Calculated properties

* sulphotsumoite (Bi$_3$Te$_2$S), aluminum substituting for bismuth (next to 3 S), 1 out of 18: DFT-LDA (remark: doubtful: it includes the strain energy of another functional's geometry) substitution energy E$_{sub}$ -0.54 eV
* InAl3PAs3 (Pmm2), Mg substituting for Al (site 3 of 3), 1 in 12: DFT-LDA substitution energy E$_{sub}$ 0.95 eV
* Cu4 Si4 Zr3 (C2/m), hafnium substituting for zirconium (12-fold site), 1 out of 9: HSE06 hybrid DFT substitution energy E$_{sub}$ 0.32 eV
* vysotskite (palladium sulfide) (P4$_2$/m), lithium substituting for palladium (site 3 of 3), 1 out of 16: HSE06 hybrid DFT (remark: doubtful: it includes the strain energy of another functional's geometry) substitution energy E$_{sub}$ 0.30 eV
* Ge5 Si2 (Cm), boron substituting for silicon (site 3 of 4), 1 out of 12: HSE06 hybrid DFT (remark: doubtful: it includes the strain energy of another functional's geometry) substitution energy E$_{sub}$ 1.31 eV
* Al5 Co2 (P6$_3$/mmc), iron substituting for cobalt (6-fold site), 1 out of 8: DFT-LDA (remark: doubtful: it includes the strain energy of another functional's geometry) substitution energy E$_{sub}$ 0.71 eV
* tavorite LiFeSO$_4$F, niobium substituting for sulfur, 1 out of 4: DFT (PBEsol) substitution energy E$_{sub}$ -4.03 eV
* In3 Se4 (R-3m), nickel substituting for indium (3-fold site), 1 out of 12: r2SCAN meta-GGA (remark: doubtful: it includes the strain energy of another functional's geometry) substitution energy E$_{sub}$ 1.07 eV
* PbZrO$_3$ (lead zirconate) (Pbam), antimony substituting for lead (8-fold site), 1 out of 8: optB88-vdW (remark: doubtful: it includes the strain energy of another functional's geometry) substitution energy E$_{sub}$ 1.98 eV
* Ag7 Au2 Sn3 (Amm2), aluminum substituting for tin (next to 6 Ag and 6 Sn), 1 out of 9: HSE06 hybrid DFT substitution energy E$_{sub}$ -0.33 eV
* Al1 Mg5 Pd1 (P4/mmm), copper substituting for magnesium (14-fold site), 1 out of 20: r2SCAN+rVV10 substitution energy E$_{sub}$ 0.51 eV
* In1 S6 Ti3 (R-3), aluminum substituting for indium, 1 out of 4: DFT (PBEsol) substitution energy E$_{sub}$ -0.04 eV
* Al1 Fe1 Hf1 Pd1 (I-4m2), lead substituting for aluminum, 1 out of 8: r2SCAN meta-GGA substitution energy E$_{sub}$ 1.53 eV
* ordered Zr$_3$In$_{0.5}$Al$_{0.5}$ (Pm-3), germanium substituting for aluminum, 1 out of 4: SevenNet-l3i5 (machine-learned potential) substitution energy E$_{sub}$ -0.66 eV
* Ga1 Mg5 Sn1 (P4/mmm), indium substituting for gallium, 1 out of 8: HSE06 hybrid DFT substitution energy E$_{sub}$ 0.33 eV
* Nb5Si3 (Fmmm), Bi substituting for Si (site 3 of 3), 1 in 12: vdW-DF2 substitution energy E$_{sub}$ 4.31 eV
* Bi1 Cu2 O2 Se2 Y1 (P4mm), sulfur substituting for selenium (site 1 of 2), 1 out of 8: N12 substitution energy E$_{sub}$ -0.09 eV
* Al4 Ir2 Ni1 Pt1 (P4mm), ruthenium substituting for iridium (8-fold site), 1 out of 8: HSE06 hybrid DFT substitution energy E$_{sub}$ 0.01 eV
* orthorhombic lanthanum tantalate, bismuth substituting for tantalum, 1 out of 4: r2SCAN+D3(BJ)-ATM substitution energy E$_{sub}$ 8.33 eV
* Al5 Rh2 (P6$_3$/mmc), silicon substituting for aluminum (next to 8 Al and 4 Rh), 1 out of 20: HSE06 hybrid DFT (remark: doubtful: it includes the strain energy of another functional's geometry) substitution energy E$_{sub}$ 0.90 eV
* Cs1 H4 K1 Pd1 (I-4m2), strontium substituting for cesium, 1 out of 4: r2SCAN+D3(BJ) substitution energy E$_{sub}$ -0.79 eV
* BeO (beryllium oxide) (P4$_2$/mnm), ruthenium substituting for beryllium, 1 out of 16: r2SCAN meta-GGA substitution energy E$_{sub}$ 9.55 eV
* SnGe2 (I-4m2), Al substituting for Ge (next to 4 Sn), 1 in 20: optPBE-vdW (remark: doubtful: it includes the strain energy of another functional's geometry) substitution energy E$_{sub}$ 0.23 eV
* Ca3 In1 N1 Sb2 (Immm), silicon substituting for antimony, 1 out of 10: r2SCAN+SOC (remark: doubtful: it includes the strain energy of another functional's geometry) substitution energy E$_{sub}$ 2.14 eV